1. WSi2 in I4/mmm, dissolved Y, rich limits set by the pure elements or spontaneous vacancies, ignoring other compounds: PBEsol on r²SCAN geometries (remark: the same calculation in r2SCAN missed its lab check; may not be converged with the cell's size; this route is in doubt) activation energy for W-vacancy-mediated diffusion at equilibrium under W-rich conditions, referenced to the most stable site 8.99 eV, activation energy for W-vacancy-mediated diffusion at equilibrium under Si-rich conditions, referenced to the most stable site 7.66 eV
2. CW$_2$ in #162, Pt impurity, Δμ$_i$ ≤ 0 and vacancy E$_f$ ≥ 0 as the only bounds on the rich limits, no limits from other compounds: r2SCAN (remark: this method missed its lab check) activation energy for W-vacancy-mediated diffusion at equilibrium under W-rich conditions, referenced to the most stable site 4.00 eV, activation energy for W-vacancy-mediated diffusion at equilibrium under C-rich conditions, referenced to the most stable site 3.96 eV